Computed values

According to r2SCAN, for the best-conducting or the mean polarisation, Sr5Ir6O18 (Im-3) (remark: above a zero of ε1 at 0.37 eV that is too damped to count) has a first plasmon energy Ep (best-conducting or mean polarisation) of 23.99 eV.